Compound; Space group; System; Functional; Remark; Result
ferroelectric orthorhombic hafnium(IV) oxide; -; Ti substituting for Hf paired with F substituting for O, charge +2, spin 1/2, on the O site with 3 Hf at a mean 2.10 Å, about C1 symmetry, nucleus: Ti with 6 O at 1.88 to 2.10 Å and 1 F at 2.47 Å, part of the defect, 2.1 Å from the atom with the most spin; DD-PBE0 on HSE06 geometries; the electron may be partly the host's own; integrated spin magnetization in the atom's Voronoi volume -0.037 electrons
pristine rutile GeO2(110); -; etch step CF3I(g) → CF3 (on 1 O) + I (on 1 Ge) (CF3I breaking its C-I bond), simulation box with 1.07 nm² in-plane area; r²SCAN+rVV10; sensitive to the slab's thickness; "slab HOMO energy vs. vacuum before the reaction step -8.29 eV; lowest unoccupied level of the slab relative to the vacuum level before reaction -6.03 eV; Δμ_⊥ per cell (initial surface → TS, outward positive) 0.66 e Å"
reaction in which H3PO4 cleaves the Sn–N bond of SnF3-NHSn(OH)3, a model fragment of an oxidised tin nitride surface, in an aqueous medium; -; 1 M etchant, 3 more waters treated explicitly, bond from the metal to the incoming group forms first; r²SCAN-D4/SMD//B3LYP-D4; "this method missed its lab check; the change with temperature is unreliable; the metal has fewer neighbors than in many solids, so may react far more easily than its film; the metal may hold too few waters; ωB97M-V's barriers on metals are below measured ones; forms with a further bridge, which can be much lower, were left out"; "log10 of the reaction rate per bond in 1/s from the Eyring equation at 80 °C with 1 M etchant -0.9; log10 of the reaction rate per bond in 1/s from the Eyring equation at 160 °C with 1 M etchant 1.5"
a-Ga-Zn-O (cation ratio Ga:Zn = 2:1); -; "O atom (bonded to 1 Ga and 3 Zn; 3.70 Å from the defect) at an O vacancy (charge 0; the missing O was bonded to 2 Ga and 1 Zn; nearest metals Ga at 1.7 Å, Zn at 1.7 Å, Ga at 2.4 Å, Ga at 3.2 Å and Ga at 3.5 Å)"; r²SCAN; "such values missed their lab check; a learned potential made the glass"; "C_Q(¹⁷O) -1.91 MHz; η (EFG) 0.38"
AuAl2 (gold dialuminide); Fm-3m, #225; Nb substituting for Au; optB86b-vdW on r²SCAN geometries; not checked against measurements; solution energy of Nb relative to bulk Nb and bulk Au 3.74 eV
Ru (elemental ruthenium); P6_3/mmc, #194; W at a substitutional site, periodic simulation cell of 96 sites; r²SCAN; -; "middle eigenvalue of the elastic dipole P_ij 4.7 eV; highest eigenvalue of the force-dipole tensor 6.0 eV"
interstitial H in a non-crystalline In-Sn-Zn mixed oxide (In:Sn:Zn = 1:1:1 by moles of metal); -; E_F = E_CBM, μ = ½E(H2); HSE06 (relaxed in HSE06); "a learned potential made the glass; not checked against measurements; some of its traps are shallow in r2SCAN, and may ionise in a larger cell"; std. dev. of formation energy over sites, q = -1 0.48 eV
P42/nmc-phase Hf0.25Zr0.75O2 whose cation sites are 12.5% Al and whose O sites are 3.12% vacant, the vacancies compensating the dopant; -; unstressed, disorder represented by a single Zr21Hf7Al4O62 quasirandom cell; HSE06 on r²SCAN+rVV10 geometries; "the same calculation in r2SCAN+rVV10 missed its lab check; a more distorted form of the stress-free polar phase is lower; the tetragonal cell is distorted, and is tetragonal only on average"; ΔE relative to the polar Pca2_1 phase -57.0 meV per formula unit
a-In-Ga-O (cation ratio In:Ga = 2:1); -; "O atom (bonded to 3 In; 2.75 Å from the defect) at an O vacancy (charge +2; the missing O was bonded to 4 In; nearest metals In at 2.2 Å, In at 2.3 Å, In at 2.3 Å, In at 2.5 Å and In at 3.6 Å)"; HSE06 on r²SCAN geometries; "such values missed their lab check; a learned potential made the glass"; C_Q(¹⁷O) 4.48 MHz
Si; P63/mmc; O on Si's site at the I3 (T2) stacking fault on (0001), charge 0; r²SCAN (VASP); not checked against measurements; "segregation energy at the site closest to the fault plane (negative = bound) 0.044 eV; segregation energy at the lowest-energy site near the fault (negative = bound) 0.009 eV; Δγ per 1% of sites (dilute random solution estimate) 5.1 mJ/m²"
amorphous In-Ga oxide (In:Ga = 1:2); -; "O atom (bonded to 2 In and 1 Ga; 2.55 Å from the defect) at interstitial H (charge -1; as H on metal; nearest metals Ga at 1.6 Å, In at 2.5 Å, Ga at 2.7 Å, Ga at 2.8 Å and In at 3.5 Å)"; r²SCAN; "not checked against measurements; a learned potential made the glass; usually not the lowest form at this charge; includes a lasting rearrangement of the glass; without the cell's charged background, about 0.2 eV higher per unit of positive charge; with the core hole its sign may differ"; "O 1s XPS binding energy shift (initial-state approximation) referenced to the mean of all O sites in the defect-free film 0.13 eV; initial-state chemical shift of the O 1s XPS binding energy from the same atom's defect-free value 0.07 eV"
oxidative addition of HF to Rh(C2H4)2(acac) in the gas phase, giving RhH(C2H4)2(acac)F; -; acac: acetylacetonate; ωB97X-D3(BJ); -; Hirshfeld atomic charge q(Rh) in the product 0.46 e
SiO2/GaN (polar faces); -; "Ga atom (bonded to 3 N at 1.93 to 1.94 Å; 1.9 Å from the defect's centre; 3.4 Å into the GaN from the interface at the Ga face (0001) of GaN) at an N vacancy (charge +1; 3.9 Å into the GaN from the interface at the Ga face (0001) of GaN) in a stack"; PBEsol ΔSCF on HSE06 geometries; "atoms' shifts narrowly missed their lab check; one small model of the interface"; "Ga 2p core-level shift (CLS) referenced to the same atom in the defect-free cell 0.49 eV; initial-state contribution to the Ga 2p core-level shift relative to the same atom without the defect 0.90 eV; ΔE_B^final(Ga 2p), screening term only, vs. the same atom without the defect -0.41 eV"
V solute at the Σ3 (112)[1-10] STGB in fcc Cu; -; solute concentration at the boundary of 1 atom/0.63 nm²; r²SCAN; only its sign was checked against measurements; "Rice-Wang strengthening energy per solute atom (positive = strengthening, negative = embrittling), solute in its most stable site on either fracture surface 0.11 eV; Δ(2γ_int), solute at its most stable site on either fracture surface 0.03 J/m^2"
freestanding (100)-oriented nonpolar Pbcn ZrO2 thin film with a thickness of 6 cation layers; -; both surfaces with 1 × (2 F in place of one O) per 29 Å² cell each, indexed to a 5.0 Å × 5.6 Å × 5.2 Å cell; HSE06 on r²SCAN+rVV10 geometries; "not checked against measurements; the Pbcn crystal isn't quite a minimum; the k-mesh can miss a band edge"; electron affinity from the bulk CBM, averaged over both surfaces 3.62 eV
a-In-Zn-O (cation ratio In:Zn = 2:1); -; In atom (bonded to 5 O at 2.07 to 2.20 Å), pristine structure from quench run 5; r²SCAN; "such values missed their lab check, which had only other elements; a learned potential made the glass"; "¹¹⁵In nuclear quadrupole coupling constant (C_Q) 166 MHz; η (EFG) 0.36"
bixbyite yttrium sesquioxide; -; H interstitial paired with Ca substituting for Y, q = 0, Y site (6 × O, 2.28 Å); r²SCAN; such values missed their lab check; "ΔE_B(O 1s) w.r.t. perfect bulk (initial-state approx., 1 atom, 1.4 Å from defect center) 1.68 eV; ΔE_B(O 1s) w.r.t. perfect bulk (initial-state approx., 1 atom, 2.2 Å from defect center) -0.27 eV; ΔE_B(O 1s) w.r.t. perfect bulk (initial-state approx., 1 atom, 2.3 Å from defect center) -0.28 eV; oxygen 1s initial-state core-level shift (CLS) in binding energy with respect to the pristine crystal, for the one atom with the lower value among 2 inequivalent types 2.9 Å from the center of the defect -0.32 eV; initial-state chemical shift of the oxygen 1s binding energy, referenced to the perfect lattice, for the atom with the higher value of 2 distinct kinds lying 2.9 Å from the centre of the defect -0.20 eV; ΔE_B(O 1s) w.r.t. perfect bulk (initial-state approx., 1 atom, 3.0 Å from defect center) 0.26 eV"
oxygen-vacancy–fluorine complex near the interface of an amorphous HfO2 film on amorphous SiO2; -; 5.5 Å from interface 1 on the amorphous SiO2 side; HSE; one site in one model; "integrated spin density in charge state +1 0.00 Bohr magnetons; shortest bond length of the F atom, to Si, charge state +1 1.687 angstrom; IAO charge of the F atom, charge state +1 -0.44 e"
cubic diamond (carbon); -; W at a substitutional site, charge -1, spin 1/2, about D2d symmetry, nucleus: C with 4 C at 1.52 to 1.55 Å, 3.93 Å from the atom with the most spin, mean of 4 alike; r²SCAN on HSE06 geometries; in a test radical the isotropic part was over 25% off the all-electron value; "A_iso(¹³C) 4.43 MHz; axial component b of the carbon-13 hyperfine tensor (A∥ = a + 2b) 0.82 MHz"
Σ3 (112)[1-10] symmetric tilt grain boundary in L1₂ Al3Sc with S at the Al site; -; areal solute density 0.61 atoms/nm²; LAK + Landauer transport; "the same calculation in r2SCAN missed its lab check on pure metals' clean boundaries; may not be converged"; "increase in resistance-area product over the clean boundary 0.050 fΩ m²; resistance-area product 1.82 fΩ m²; average electron reflection coefficient 50.5 %; Landauer G/A 0.2776 ×10¹⁵ S/m²"
3C-carborundum; -; Zn substituting for Si, total magnetic moment 2 μB for q = 0 and 1 μB for q = -1; DD-r²SCAN; such values missed their lab check; "reorganisation energy λ for q = 0, starting at the q = -1 equilibrium geometry 0.32 eV; S (q = 0, from the q = -1 geometry) 6.6; effective vibrational quantum ħΩ at charge 0 along the generalized coordinate Q between charge states 0 and -1 40 meV; reorganisation energy λ for q = -1, starting at the q = 0 equilibrium geometry 0.34 eV; S (q = -1, from the q = 0 geometry) 6.8; effective vibrational quantum ħΩ at charge -1 along the generalized coordinate Q between charge states 0 and -1 43 meV"
c-boron monoarsenide; -; Be substituting for B paired with an As-on-B antisite, q = +1; r²SCAN; "such values missed their lab check; one k-point can split like atoms by about 0.3 eV"; "ΔE_B(As 3d) w.r.t. perfect bulk (initial-state approx., 1 atom, 1.4 Å from defect center) 0.56 eV; ΔE_B(As 3d) w.r.t. perfect bulk (initial-state approx., 1 atom, 1.7 Å from defect center) 1.71 eV; initial-state As 3d core-level shift (CLS) in binding energy vs. pristine bulk, mean over 2 atoms 2.7 Å from the defect centre -0.34 eV; initial-state As 3d core-level shift (CLS) in binding energy vs. pristine bulk, mean over 2 atoms 2.9 Å from the defect centre 1.18 eV; ΔE_B(As 3d) w.r.t. perfect bulk (initial-state approx., 1 atom, 3.6 Å from defect center) -0.40 eV; ΔE_B(As 3d) w.r.t. perfect bulk (initial-state approx., 1 atom, 3.9 Å from defect center) 1.18 eV"
α-cristobalite SiO2(101) surface with 4.9 single silanol groups per nm²; -; "band of the twist of CH2 bonded to C and O (mixed with the rock of CH3 bonded to C; one mode per cell) at the reacting site after the step O-H* + SiMe3(OEt) → O-SiMe2(OEt)* + CH4, computational cell 1.6 nm² in area"; rev-vdW-DF2; "not checked against measurements; the product may have lower forms"; integrated IR absorption intensity per cell, polarised along the surface normal 0.0 km/mol
intermediate of the gas-phase silylation Ir(acac)(CO)2 + Si2Cl6 → Ir(SiCl3)(CO)2 + SiCl3OC(CH3)(CHC(CH3)(O)); -; "singlet, whose only reacting bonds are the old Ir-O and the new Ir-Si, off the path; acac: acetylacetonate"; PW6B95-D3(BJ)//ωB97X-D3(BJ); not checked against measurements; ΔH_298 with respect to the isolated reactants -105.4 kJ mol⁻¹